First-principles data

We ran PBEsol ΔSCF on r2SCAN geometries on a P-on-O substitution in InGaZnO4 (space group P2/m) (Ga and Zn ordered in rows, charge -1, on the O site with 1 Zn at 1.98 Å and 3 In at 2.15 to 2.17 Å, atom: O with 2 Ga at 1.95 Å and 2 Zn at 2.00 to 2.07 Å, 4.2 Å from the defect) (remark: such values missed their lab check) and found that its O 1s core-level shift relative to the same site in the perfect crystal is -0.04 eV and its O 1s core-level binding energy shift relative to the average over O sites in the perfect crystal is 0.23 eV. We ran HSE06 on a Pb-on-Si substitution in alpha-quartz SiO2 (ground-state configuration in each charge state) (remark: not checked against measurements) and found that its relaxation volume at charge -1, Fermi level at the top of the valence band is 30.2 Å³ and its relaxation volume of the defect with charge -1, electron chemical potential at the CBM is 13.4 Å³.